Cu$_2$SrSb$_2$ (#129), (001) biaxial strain, ε = -0.5% by rev-vdW-DF2 → D(E) averaged from about 0.2 eV below to about 0.2 eV above E$_F$ 0.313 states/eV per atom, total energy per atom referenced to zero strain 0.147 meV per atom, average in-plane stress (tensile positive) -0.379 GPa
ordered Hf$_{0.75}$Ti$_{0.25}$N (#221), +1.5% [111] uniaxial strain by DFT-r2SCAN → D(E) averaged from about 0.2 eV below to about 0.2 eV above E$_F$ 0.376 states/eV per atom, total energy per atom referenced to zero strain 2.490 meV per atom, uniaxial stress σ (positive in tension) 5.297 GPa
C54 TiSi2 (Fddd) by DFT (LDA) → D(E) averaged from about 0.2 eV below to about 0.2 eV above E$_F$ 0.362 states/eV per atom
Ta$_3$Ge$_4$Si$_2$ (#21), +2% [001] uniaxial strain by DFT-PBE → D(E) averaged from about 0.2 eV below to about 0.2 eV above E$_F$ 0.393 states/eV per atom
Sn$_5$C$_3$ (#215) by BLYP → D(E) averaged from about 0.2 eV below to about 0.2 eV above E$_F$ 0.216 states/eV per atom, modulus of rigidity (Hill average) 32.62 GPa, E$_{Hill}$ 82.53 GPa, second-order elastic constant C$_{11}$ 93.37 GPa, second-order elastic constant C$_{12}$ 41.15 GPa, second-order elastic constant C$_{44}$ 37.85 GPa
WTiSi$_4$ (#38) by DFT-PBEsol → D(E) averaged from about 0.2 eV below to about 0.2 eV above E$_F$ 0.558 states/eV per atom
Ni4AlSi (P-6m2) by DFT (LDA) → D(E) averaged from about 0.2 eV below to about 0.2 eV above E$_F$ 0.540 states/eV per atom
Hg$_3$Cu (#225) by DFT-PBEsol → D(E) averaged from about 0.2 eV below to about 0.2 eV above E$_F$ 0.335 states/eV per atom, Fermi velocity averaged over the Fermi surface 10.43 10⁵ m/s, total energy with respect to the Pm$\bar{3}$m structure 30.35 meV per atom
Pd$_3$Na (#139), (001) biaxial strain, ε = +2% by DFT-PBEsol → D(E) averaged from about 0.2 eV below to about 0.2 eV above E$_F$ 1.252 states/eV per atom, Fermi velocity averaged over the Fermi surface 1.876 10⁵ m/s, total energy per atom referenced to zero strain 4.347 meV per atom, average in-plane stress (tensile positive) 1.911 GPa
PbSiCSn (#156), 2 GPa by DFT (LDA) (remark: doubtful) → D(E) averaged from about 0.2 eV below to about 0.2 eV above E$_F$ 0.315 states/eV per atom
ordered W$_{0.25}$Mo$_{0.75}$N (#164), -1.5% [0001] uniaxial strain by DFT-PBE → D(E) averaged from about 0.2 eV below to about 0.2 eV above E$_F$ 0.372 states/eV per atom
ordered Si$_{2.5}$Ge$_{0.5}$C$_2$ (#8), +6.75% shear deformation between [100] and [010] by DFT-PBE → D(E) averaged from about 0.2 eV below to about 0.2 eV above E$_F$ 0.107 states/eV per atom, total energy per atom referenced to zero strain 14.58 meV per atom, shearing stress (τ) 5.747 GPa